r2SCAN+rVV10, for the best-conducting or the mean polarisation predicts that InTa2S4 (P3m1) (wavelength: 633, thickness: 10) has an energy of the lowest plasmon for the best-conducting or the mean polarisation of 21.04 eV.